Compound; Symmetry; Method; ΔE_f [eV/atom]
orthorhombic MoCu₂Se₄; Aem2, No. 39; r2SCAN+rVV10; -0.2
cubic MgTi₃; Pm3̄m, No. 221; MACE-MPA-0 (machine-learned potential); 0.2